Crystal & Space group & System & Functional & Remark & Pair binding energy (negative = bound) [eV] \\
\hline
In7Sb7S7P2Te12 & P1, no. 1 & middle pair & CHGNet 0.3.0+D3(BJ) (machine-learned potential) & doubtful: the cells may differ in a second way, such as a distortion that only some of them made, so their differences needn't come from the stated change & 0.176 \\